Nb8Co4SnSb3 (Cm)
functional: PBEsol
formation energy: -0.13 eV per atom

Cs₂PdO₂ (Immm)
functional: r2SCAN
formation energy: -1.08 eV per atom

C₁₄H₈S₂ (P2₁/c)
functional: LDA
formation energy: 0.01 eV per atom

Nb2TaAl (P4/mmm)
functional: mBEEF
formation energy: -0.18 eV per atom